Computed values

- Y3Mg2Os [P4/mmm], spin-orbit: if heavy: the bands' velocities (r2SCAN, with PBEsol's spin-orbit correction) bare plasma frequency from the r2SCAN functional, after any correction for spin-orbit effects 3.05 eV
- Th7Te12 [P-6], (12-30) surface plane: r2SCAN+rVV10 surface energy σ 0.77 J m⁻²
- SrNb6O16 [Amm2]: HSE06 formation energy -2.81 eV per atom
- Ca7Tl2AlO2 [Cmmm]: r²SCAN bandwidth of hyperbolic dispersion 0.21 eV, CIELAB chroma C*_ab 10, L* 71, CIE a* 8, CIELAB yellow-blue coordinate b* -6, minimum ħω_p over polarizations 1.58 eV
- columbite-type CaNb2O6, temperature: 300: Boltzmann equation in the hybrid HSE06 average lattice thermal conductivity at 300 K from the Boltzmann transport equation (HSE06) 3.79 W m-1 K-1, lowest principal lattice thermal conductivity (LTC) at 300 K from an HSE06 phonon BTE calculation 2.86 W m-1 K-1, max/min LTC anisotropy at 300 K (DFT-HSE06 + BTE) 1.95, mean frequency-normalised phonon linewidth at 300 K from HSE06 Boltzmann transport 2.13 %, coherence (tunnelling) conductivity normalised to total κ_L at 300 K (HSE06 + BTE) 15.31 %
- Ti2Se3S3 [Pm]: r2SCAN+rVV10 rigidity modulus 21 GPa, Young's modulus (Y) 54 GPa
- LiRuO2 [Pnnm], gap: HSE06: Meep, on r2SCAN mask-induced best-focus difference between two pitches 7.6 nm, dense-line contrast of the mask 99.4 %
- Rh2Sn3 [P63/mmc]: the bands' velocities (r2SCAN, with PBEsol's spin-orbit correction) bare plasma frequency from the r2SCAN functional, after any correction for spin-orbit effects 5.22 eV
- Ti2VC3 [P-3m1]: r²SCAN rigidity modulus 212 GPa, Young's modulus (Y) 508 GPa
- Mn3As [Cmcm], double counting: fixed, bands: r2scan, kelvin: 600: r2SCAN+DMFT at 600 K with a fixed double counting resistivity change with the assumed scattering rate scaled by 0.1 0.00 %, DMFT-calculated S²/ρ in the PM phase at 600 K 0.0 μW/(cm K²), electronic contribution to the thermal conductivity of the paramagnetic phase at 600 K (DMFT) 7.7 W m-1 K-1
- Ti8O13 [P-1]: r2SCAN+U+rVV10 net spin moment 0.29 Bohr magnetons per atom
- BaCu2O2 [I41/amd]: HSE06 highest Γ-point phonon frequency without LO–TO splitting (HSE06) 607 cm^-1, Raman scattering efficiency of the strongest peak above 50 cm⁻¹ (HSE06) 31.9 10⁻⁹ per cm and steradian, HSE06-calculated total Raman efficiency S_tot for shifts above 50 cm⁻¹ without LO lines 63.9 10⁻⁹ per cm and steradian, strongest-peak-to-total Raman area ratio A_peak/A_total (HSE06) 50 %, wavenumber of the most intense Raman band calculated with HSE06 485 cm^-1